- 2H-MoTe2 (P63/mmc) substitutionally doped with nitrogen to 4.1×10²⁰ cm⁻³ (1.56% of the tellurium sites), layered bulk, periodic dopants (q = 0), undoped r2SCAN+rVV10 cell, w/o SOC: TASK on r2SCAN+rVV10 geometries (remark: not checked against measurements; its carriers are neither clearly free nor bound) shift upon doping of the lowest component of the split minority-spin CBM 0.006 eV, spectral weight carried by the lowest level split from the bottom of the conduction band, for minority spin 20 %, energy shift on doping of the second-lowest component of the split conduction band minimum in the minority-spin channel 0.066 eV, host CBM character of the second-lowest CBM-derived minority-spin level 64 %
- bare iridium (111) substrate, band of the C-H stretch of CH bonded to two C and Ru (5 modes per cell) at the reacting site after the step RuCp2 → Ru(C5H5)* + C5H5*, in-plane cell area of 1.0 nm²: PBEsol (remark: the product may have lower forms) d_avg of the bonds involved in the stretching mode 1.091 Å